Calculated properties

At the HSE06//r2SCAN+rVV10 level, initially bare InP(110), after adsorbing 0.7 HF per nm² (1.47 nm² cell) (remark: r2SCAN+rVV10 missed its lab check on level shifts) shows an E<sub>vac</sub>(modified) − E<sub>vac</sub>(unmodified), each relative to the potential deep in the slab of 0.28 eV.
At the DFT-r2SCAN level, a Gd substitutional on La in A-La<sub>2</sub>O<sub>3</sub> (remark: this charge state isn't settled) shows a shortest Gd–O separation, defect charge -1 of 2.23 Å and an off-center displacement of Gd (charge state -1) of 0.08 Å.
At the DFT-r2SCAN level, a N antisite on the Al site in AlN (spin state with total moment 0 μB for defect charge +2 and 1 μB for defect charge +1) (remark: the carrier changes its orbital on the way; such barriers missed their lab check, and real ones can be far lower) shows a classical barrier for hole capture at charge state +1 (configuration-coordinate diagram) of 0.01 eV.
At the DFT-HSE06 level, an O atom (bonded to 2 Ga at 1.85 to 1.89 Å and 1 Zn at 2.07 Å; 1.0 Å into the amorphous InGa3Zn2O8 from the interface) in a stack of a-Al<sub>2</sub>O<sub>3</sub>/a-InGa<sub>3</sub>Zn<sub>2</sub>O<sub>8</sub> stack (remark: one small model of the interface) shows an IAO atomic charge of oxygen in the electronic ground state of -0.92 e.
According to r2SCAN+rVV10, TiCl<sub>4</sub>/RuO<sub>2</sub>(110), clean surface (molecularly adsorbed at 0.85 per nm²) (remark: the slab's magnetism is unchecked; the slab's magnetism is probably much exaggerated; at best metastable, as a reacted form is lower in r2SCAN+rVV10) has an E<sub>def</sub>,surf of 0.11 eV, an adsorbate contribution to the deformation energy of 0.07 eV, an E<sub>int</sub> between the deformed adsorbate and surface of -1.54 eV, a non-local van der Waals contribution to the adsorption energy of -0.53 eV, a ΔZPE_ads of 0.02 eV and a highest harmonic vibrational frequency of the adsorbate of 508 cm⁻¹.
At the DFT-r2SCAN level, Co migration by the vacancy mechanism in TaC (Fm-3m) (on Ta's site, paired with a vacancy of Ta) shows a cobalt Bader net charge in the minimum-energy state of 0.82 e, a local magnetic moment on Co in the most stable configuration of 1.83 μ_B, a defect relaxation volume in the ground state of -4.1 Å3 and a nearest cobalt-carbon separation in the lowest-energy state of 2.17 Å.
According to rev-vdW-DF2 on r2SCAN+rVV10 geometries, Mo adatom on a free-standing 1T-ZrS<sub>2</sub> monolayer with a nearest-neighbour S divacancy across the layer, one vacancy in the top and one in the bottom face (remark: not checked against measurements; may not be converged; the empty opening is metastable; assumes that the spin changes freely) has a penetration barrier through the sheet from the most stable site of 1.25 eV.
According to DFT-PBEsol, C at the Σ5 symmetric tilt grain boundary on the (310) plane with [001] tilt axis in fcc Ir (solute concentration at the boundary of 1 atom/0.94 nm²) (remark: the same calculation in r2SCAN missed its lab check) has a lowest segregation energy, referenced to an interstitial site in bulk Ir (negative values favour segregation) of -1.85 eV.
At the DFT-r2SCAN level, an O atom (bonded to 3 Ga; 3.97 Å from the defect) at an O vacancy holding one H (charge -1; as H on metal; the missing O was bonded to 1 In and 3 Ga; nearest metals Ga at 1.5 Å, Ga at 2.1 Å, Ga at 2.1 Å, In at 2.3 Å and In at 3.5 Å) in amorphous In-Ga oxide (In:Ga = 1:5) (remark: such values missed their lab check; a learned potential made the glass; metals trap two of the electrons, and in HSE06 such forms are almost never as stable as charge +1) shows a NQCC C_Q for ¹⁷O of 5.46 MHz and an EFG asymmetry parameter η of 0.17.
At the r2SCAN+rVV10 level, wurtzite GaN alloyed with Sc at 41.7% of cation sites, with Sc filling contiguous (0001) planes in turn (fully relaxed Ga<sub>28</sub>Sc<sub>20</sub>N<sub>48</sub> supercell) (remark: not checked against measurements) shows a static dielectric constant perpendicular to c at fixed strain of 11.16 and a static dielectric constant parallel to c at constant strain, ε<sub>∥</sub>^S of 12.08.
At the r2SCAN+rVV10 level, isolated Pb atom on defective free-standing ML 1H-WS<sub>2</sub> (one V_S, upper S sublayer) (adsorbed from below) (remark: this method missed its lab check) shows a z coordinate relative to the sheet's mid-plane of -3.82 Å.
According to PBE0-D3(BJ)/SMD//B3LYP-D4, the aqueous cleavage of the Ga-P bond of GaCl2(H2O)-PH2 (a cluster model of GaP) by HF (3 further explicit waters, etchant at 1 mol/L, an alternative to the lowest path found, a path on which the metal first binds the new group) (remark: this method missed its lab check; the metal has fewer neighbors than in many solids, so may react far more easily than its film; the metal may hold too few waters; ωB97M-V's barriers on metals are below measured ones) has a Gibbs energy of activation at 25 °C taken as the largest increase from the reactants or any preceding minimum of 40.8 kJ/mol.